Formula & Theory & me* [m_e] \\
\hline
hexagonal HgO & r2SCAN-L & 1.84 \\